Relaxed structures from a DFT study of the reaction O-AlMe(OiPr)* + OH → O-Al(OH)(OiPr)* + Me (ligand's substitution by a radical; following O-H* + AlMe2(OiPr) → O-AlMe(OiPr)* + CH4; the grafted Al is bonded to one O and one OH of the surface) on α-cristobalite SiO2(101) with 4.9 single silanols per nm²

They can include metastable forms and reference structures, such as a clean host or a free molecule. Learned potentials proposed many of the starting structures, and made any amorphous part.

A slab (AlC3H23O66Si32), relaxed in r2SCAN+rVV10 with the first 40 atoms held:
125
Lattice="12.8567 0 0 -2.0524 12.6918 0 0 0 25" pbc="T T F"
H 7.08 2.814 6
H 3.353 5.987 6
H -0.375 9.16 6
H 8.755 12.333 6
H 1.73 0.184 6.474
H 10.859 3.357 6.474
H 7.132 6.53 6.474
H 3.405 9.703 6.474
O 5.86 1.102 7.332
O 2.133 4.275 7.332
O 11.262 7.448 7.332
O 7.535 10.621 7.332
Si 6.589 2.542 7.355
Si 2.862 5.715 7.355
Si -0.866 8.888 7.355
Si 8.264 12.061 7.355
Si 2.254 0.294 7.843
O 9.266 0.518 7.774
Si 11.383 3.467 7.843
O 5.539 3.691 7.774
Si 7.656 6.64 7.843
O 1.812 6.864 7.774
Si 3.929 9.813 7.843
O 10.942 10.037 7.774
O 0 2.816 7.898
O 9.129 5.989 7.898
O 5.402 9.162 7.898
O 1.675 12.335 7.898
Si 5.232 0.017 8.345
O 2.383 1.84 8.29
Si 1.505 3.19 8.345
O 11.512 5.013 8.29
Si 10.634 6.363 8.345
O 7.785 8.186 8.29
Si 6.907 9.536 8.345
O 4.058 11.358 8.29
O 7.806 2.577 8.414
O 4.078 5.75 8.414
O 0.351 8.923 8.414
O 9.48 12.096 8.414
Si 9.107 1.72 8.853
O 10.407 2.676 8.865
Si 5.378 4.893 8.854
O 6.68 5.849 8.862
Si 1.65 8.063 8.851
O 2.952 9.021 8.863
Si 10.782 11.237 8.856
O -0.777 12.197 8.862
O 5.217 0.675 9.818
O 1.518 3.842 9.817
O 10.646 7.003 9.825
O 6.924 10.187 9.822
O 1.459 7.46 10.335
O 8.933 1.146 10.36
O 5.198 4.326 10.356
O 10.61 10.654 10.353
O 0.045 2.211 11.249
O 5.449 8.539 11.232
Si 4.521 0.472 11.258
Si 0.836 3.626 11.257
O 9.166 5.376 11.262
Si 9.968 6.785 11.267
Si 6.254 9.939 11.261
O 1.691 11.75 11.266
O 3.55 1.703 11.615
O -0.181 4.844 11.567
O 8.963 8.009 11.587
O 5.232 11.153 11.601
Si 9.41 1.382 11.893
Si 5.65 4.558 11.896
Si 1.925 7.716 11.866
Si 11.081 10.887 11.89
O 3.394 7.102 12.136
O 10.871 0.783 12.189
O 7.116 3.941 12.173
O 2.052 9.288 12.171
O -0.317 10.276 12.182
O -1.669 12.462 12.221
O 5.734 0.492 12.347
O 9.49 2.947 12.259
O 5.784 6.129 12.251
Si 12.432 1.152 12.391
O 1.985 3.668 12.388
Si 8.662 4.327 12.397
O 11.122 6.807 12.401
Si 4.935 7.495 12.373
O 7.403 9.976 12.397
Si 1.239 10.67 12.409
Si -0.401 5.95 12.733
Si 8.738 9.123 12.744
Si 4.999 12.335 12.661
O 8.341 0.582 12.834
Si 3.303 2.812 12.789
O 4.582 3.81 12.845
O 0.865 6.953 12.825
O 9.999 10.128 12.831
O 5.154 8.193 13.829
O 1.6 11.264 13.839
O -0.152 1.806 13.855
O 8.908 4.987 13.866
O -0.742 5.215 14.147
O 4.566 11.617 14.122
H 0.768 1.78 14.163
O 2.944 2.141 14.202
H 9.82 4.951 14.187
H 6.045 8.13 14.197
O 8.39 8.401 14.161
H -0.298 4.382 14.339
H 8.805 7.554 14.349
H 5.003 10.797 14.403
H 3.616 1.559 14.678
H 7.002 1.91 14.903
Al 2.826 11.678 14.971
H 5.727 3.111 15.146
O 4.693 0.65 15.393
C 6.358 2.377 15.651
O 3.302 10.562 16.167
C 5.499 1.343 16.359
H 6.995 2.903 16.364
H 2.755 9.873 16.536
H 6.15 0.61 16.855
H 3.92 2.691 16.92
C 4.587 1.969 17.397
H 3.98 1.204 17.883
H 5.169 2.488 18.16
